PET-OMAD-S (machine-learned potential) predicts that BaCaIrGa in R3m has a bulk modulus of 44 GPa.
r²SCAN predicts that Al2TaNbO8 in Immm has a ΔEf of -3.09 eV per atom.
PET-MAD-S 1.6 (machine-learned potential) gives MoRu2Zn in Fm-3m (at 10 GPa) (remark: without LO-TO splitting) a top zone-centre optical mode of 253 1/cm.
HSE06+D3 gives PtS2Cl2 in C2/m a lowest optical-branch frequency at the BZ center (negative for an imaginary mode) of 99.00 1/cm.